Task: estimate the r2SCAN result for F interstitial in amorphous In-Zn-O (In:Zn = 1:5) (charge -1, as a fluoride ion, with F bonded to Zn at 1.98 Å, Zn at 1.98 Å) (remark: a learned potential made the glass).
Answer: highest harmonic vibrational frequency of the defect atoms (host fixed) 373 1/cm and Bader effective charge of that F -0.80 e

Q: What does r2SCAN give for a Si vacancy (V_Si) in zinc-blende GeSi (an ordered alloy, net spin 1 μB at charge +1 and 0 μB at charge 0) (remark: the spin is unsure; from an extrapolated curve; such barriers missed their lab check, and real ones can be far lower)?
A: The Eb (Marcus), electron capture, q = +1 is 0.88 eV and the non-radiative hole-capture barrier by Marcus theory, starting from charge state 0 is 0.02 eV.